First-principles data

We ran r2SCAN on HSE06 geometries on the point defect Al<sub>La</sub> in A-type lanthana (charge +1, spin 1/2, about Cs symmetry, nucleus: La with 7 O at 2.34 to 2.80 Å, 2.8 Å from the atom with the most spin, mean of 2 alike) (remark: the isotropic part lacks core polarization) and found that its isotropic HFCC for lanthanum-139 is -11.3 MHz and its anisotropic ¹³⁹La hyperfine coupling constant b (A∥ = a + 2b) is -1.14 MHz.
We ran HSE06 on La on Hf's site next to a vacancy of O in monoclinic HfO2 (P21/c) (charge +2, spin 1/2, on the O site with 3 Hf at a mean 2.08 Å, about C1 symmetry, nucleus: La with 8 O at 2.22 to 3.26 Å, part of the defect, 3.26 Å from the atom with the most spin) (remark: the isotropic part lacks core polarization) and found that its isotropic HFCC for lanthanum-139 is -8.07 MHz and its anisotropic ¹³⁹La hyperfine coupling constant b (A∥ = a + 2b) is 0.79 MHz.
We ran HSE06 on the point defect La<sub>Hf</sub> in monoclinic ordered Hf<sub>0.5</sub>Zr<sub>0.5</sub>O<sub>2</sub> (Pc, #7) (polar orthorhombic phase, Hf and Zr in alternate (001) planes, charge 0, spin 1/2, about C1 symmetry, nucleus: La with 8 O at 2.22 to 3.03 Å, part of the defect, 4.7 Å from the atom with the most spin) (remark: a lower, rearranged state exists; the defect's images may have set the spin's place; the isotropic part lacks core polarization) and found that its isotropic HFCC for lanthanum-139 is 36.5 MHz and its anisotropic ¹³⁹La hyperfine coupling constant b (A∥ = a + 2b) is 18.5 MHz.